Calculated properties

## elementary step Mo(PF)F* + * → Mo(PF)* + F* on Mo(110)
RPBE//rev-vdW-DF2 results
remark: this method puts whole depositions too far uphill
reaction energy with each species adsorbed separately: 0.38 eV

## CH3NH(a) → CH3(a) + NH(a) on the ruthenium (0001) surface
optB88-vdW//rev-vdW-DF2 results
remark: not checked against measurements
reaction energy with each species adsorbed separately: -0.80 eV